DFT results

compound, space group, system, method, result
rhombohedral nickel(II) selenide (10-10), -, -, r2SCAN, surface energy 0.51 J/m^2
Al1 Pt4, No. 87, -, r2SCAN, K0 244 GPa
Ca2GdTaO6, P21, -, r2SCAN, mass density 6.49 g cm⁻³; decomposition energy (negative if stable) -1 meV atom⁻¹; cohesive energy 6.76 eV atom⁻¹
ZrTa2C, Cmmm, (100) surface, the study of adsorption in BEEF-vdW (on RPBE's structures), BEEF-vdW ensemble uncertainty in the H adsorption energy 0.09 eV
Ba1 Ca4 In1 Pt2, No. 12, -, r2SCAN, γ (most stable face and termination) 0.41 J/m^2
Ir1 Mn1 Pd1, No. 129, -, r2SCAN, mass density 13.67 g cm⁻³; decomposition energy (negative if stable) 64 meV atom⁻¹; cohesive energy 5.14 eV atom⁻¹; Fermi-level density of states 0.62 per eV per atom
Ga2 Hf1 Zn1, No. 131, -, r2SCAN, G 72 GPa; elastic modulus (E) 179 GPa
Ca1 In15 O48 Si1 Y15, No. 1, -, r2SCAN, cell volume per atom 12.7 Å³ per atom
Al4 Fe3 Mn1 (110), No. 123, -, r2SCAN, vacuum work function 4.50 eV
Mg7 Ni3 O10, No. 43, -, r2SCAN, ΔHf -2.37 eV atom⁻¹
Cu4 Pd1 Y1 (100), No. 216, -, r2SCAN, vacuum work function 4.42 eV
Mn2 O5 Ti1, No. 63, -, r²SCAN+U, G 69 GPa; elastic modulus (E) 179 GPa